Simulation summary

Q: What does revPBE give for copper (Cu) in Fm-3m, no. 225 (pressurized to 6 GPa)?
A: The DOS near E<sub>F</sub> (about ±0.2 eV) is 0.281 states/eV per atom and the average Fermi velocity is 11.43 10⁵ m/s.

Q: What does r2SCAN give for metallic silver (Ag) in Fm-3m, no. 225 (+4.5% shear deformation between [110] and [001])?
A: The DOS near E<sub>F</sub> (about ±0.2 eV) is 0.255 states/eV per atom, the average Fermi velocity is 14.71 10⁵ m/s, the free-carrier plasma energy averaged over all directions is 9.328 eV, the direction-averaged ρλ is 8.541 10⁻¹⁶ Ω m² and the shear stress component is 1.437 GPa.
Experiment gives unstrained Ag (Fm-3m) a plasma energy of 9.2 eV (optical constants).

Task: estimate the SCAN result for Rh in Fm-3m.
Answer: DOS near E<sub>F</sub> (about ±0.2 eV) 1.194 states/eV per atom and average Fermi velocity 6.528 10⁵ m/s

Task: estimate the WC result for lutecium (Lu) in P6<sub>3</sub>/mmc, no. 194 (uniaxial [0001] strain of +2%, laterally clamped).
Answer: DOS near E<sub>F</sub> (about ±0.2 eV) 1.679 states/eV per atom and average Fermi velocity 3.136 10⁵ m/s